First-principles data

- ZnInGaO4 in R3m, no. 160, As at an interstitial site (As_i), ordered structure, +3 charge state: DFT-PBEsol (remark: its small supercell probably lowers the symmetry; rough, as an atom is too loosely held to be harmonic) stretching force constant between As and O (the 3 nearest O) 10.2 eV/Å², stretching force constant between As and Zn (the 3 nearest Zn) 5.8 eV/Å², stretching force constant between As and O (the 4th nearest O) 0.3 eV/Å²